| Compound | System | Functional | Remark | Result |
|---|---|---|---|---|
| exchange reaction Si(CH$_3$)$_4$(g) + Si$_2$H$_6$(g) → SiH(CH$_3$)$_3$(g) + CH$_3$SiH$_2$SiH$_3$(g) | - | PW6B95-D3(BJ)//ωB97X-D3(BJ) | not checked against measurements | enthalpy change of the reaction at 298 K 5.7 kJ/mol |
| gas-phase reaction ZrCl3(NHEt) → ZrHCl3 + HN=CHMe | - | CCSD(T)//PBE0-D3(BJ) | not checked against measurements | reaction enthalpy ΔH$_r$ at T = 298 K 222.0 kJ/mol |
| gas-phase reaction SiH3I → SiH3 + I | - | r²SCAN+rVV10//PBE0-D3(BJ) | not checked against measurements | reaction enthalpy Δ$_r$H at T = 298 K 294.8 kJ/mol |
| gas-phase reaction HfCp2Cl2 + SiH3OH → Hf(OSiH3)CpCl2 + CpH | second reactant: a molecular model of a lone silanol, in its smallest model; surface modeled: silica | r²SCAN-D4//ωB97X-D3(BJ) | not checked against measurements | enthalpy change of the reaction at 298 K -24.2 kJ/mol |
| gas-phase reaction GeH3(OiPr) → GeH3(OH) + propene | - | ωB97M(2)//PBE0-D3(BJ) | not checked against measurements | reaction enthalpy ΔH$_r$ at T = 298 K 63.7 kJ/mol |
| exchange reaction TaI$_5$(g) + Si$_2$H$_6$(g) → TaHI$_4$(g) + SiH$_3$SiH$_2$I(g) | - | ωB97M-V//ωB97X-D3(BJ) | not checked against measurements | enthalpy change of the reaction at 298 K 9.0 kJ/mol; free enthalpy of reaction Δ$_r$G at 100 °C and 1 bar -2.3 kJ/mol; free enthalpy of reaction Δ$_r$G at 200 °C and 1 bar -5.5 kJ/mol; free enthalpy of reaction Δ$_r$G at 300 °C and 1 bar -8.7 kJ/mol; free enthalpy of reaction Δ$_r$G at 400 °C and 1 bar -11.9 kJ/mol |
| the gas-phase reaction Se(tBu)2 → SeH(tBu) + Me2C=CH2 | - | PBE0-D3(BJ) | not checked against measurements | reaction enthalpy ΔH$_r$ at T = 298 K 74.4 kJ/mol; ΔrS(298 K, 1 bar) 191 J/(mol K) |
| exchange reaction SiHCl$_3$(g) + SiH$_2$I$_2$(g) → SiCl$_3$I(g) + SiH$_3$I(g) | - | PBE0-D3(BJ)//ωB97X-D3(BJ) | not checked against measurements | enthalpy change of the reaction at 298 K 8.7 kJ/mol |